Simulation summary

MgMnO3 [C2/m] / HSE06 / calculated band gap: 2.9 eV
(001)-oriented Pt2GeAsS2 surface [P2_1, no. 4] / the study of adsorption in HSE06+D4 (starting from r2SCAN's structures) (remark: at this coverage) / adsorption energy of H by HSE06+D4: -0.31 eV
MgCd2O3 [C2/m, no. 12] / HSEsol / calculated band gap: 1.9 eV
SrB6O10 [P2_1, no. 4] / r2SCAN / volume: 8 Å³/atom